First-principles data

formula; space group; system; theory; remark; result
(11-20) Mg2CdZnTe4 surface; R3m, no. 160; slab thickness = 9.0 Å; DFT (PBEsol); -; theoretical Eg (direct) 2.012 eV
CsCrVCl6; P312; (11-20) surface, 6.2 Å film; r2SCAN meta-GGA; -; magnetic moment 0.67 μ_B/atom
Fe2CoGe; F-43m; Ti substituting for Ge, 1 in 8; r2SCAN meta-GGA; doubtful; "lattice parameter a 5.714 Å; average nearest-neighbor distance at the 8-coordinate dopant site 2.483 Å; change in average atomic volume 1.317 %"
Y3IrNi2Al3; P-62m, no. 189; -; OFR2; -; heat of formation -0.70 eV per atom
Y3Ir2Pd; Cmmm, no. 65; -; WC; -; DOS near EF (about ±0.4 eV) 0.449 states/eV per atom
(10-10) Tl2MnGeCl6 surface; R-3, no. 148; slab thickness = 8.3 Å; DFT-LDA; not the ground state; electron affinity (EA) 3.63 eV
Ir2Ni12CuAg; Cmmm, no. 65; -; r2SCAN meta-GGA; -; "DOS near EF (about ±0.4 eV) 1.084 states/eV per atom; spin polarization near the Fermi level -61.13 %; maximum site-projected spin moment 0.783 Bohr magnetons; mixing enthalpy with respect to Fmmm IrNi6Cu and Fmmm IrNi6Ag 4.717 meV atom⁻¹"
(101) Nb4Ru5Zn surface; P4/mmm, no. 123; slab thickness = 12.3 Å; r2SCAN meta-GGA; -; "mean NN distance 2.591 Å; film thickness t from the outermost nuclear positions 11.49 Å; minimum distance between any two atoms 2.407 Å"
Ba2Zn4Ga3Ge; C222, no. 21; Hg_Ga defect (5-fold site), 1-in-9 replacement; HSE06 hybrid DFT; doubtful; substitutional energy 0.05 eV
EuMgAl3; F222, no. 22; -; r2SCAN meta-GGA; -; "polycrystalline longitudinal sound velocity 5.361 km/s; transverse acoustic velocity vT in polycrystalline form 3.306 km/s; Debye temperature from elastic constants 385.2 K"
KFeMo2O8; P-3m1; (10-10) surface, 14.8 Å film; r²SCAN+rVV10; -; theoretical bandgap energy 1.00 eV
(110) Mg3AuZn2 surface; P4/mmm, no. 123; slab thickness = 9.3 Å; LDA (VWN); doubtful: it includes the strain energy of another functional's geometry; surface energy 0.93 J/m²
(100) ScZrIn surface; I4mm, no. 107; slab thickness = 8.2 Å; DFT-LDA; doubtful: it includes the strain energy of another functional's geometry; surface energy 1.78 J/m²
CsRbInBiI6; R3, no. 146; -; DFT-LDA; -; harmonic mean of the directional hole effective masses 0.066 m_e
NiNbGe2; P4/nmm, no. 129; neutral Ni_i defect, 32-site supercell; DFT (PBEsol); doubtful; net spin magnetization integrated over the cell 2.429 Bohr magnetons
In3GaAl3N7; Cm, no. 8; C_N defect (site 7 of 7), 1-in-21 replacement; r2SCAN meta-GGA; -; "net spin magnetization integrated over the cell 1 Bohr magnetons; maximum site-projected spin moment 0.388 Bohr magnetons"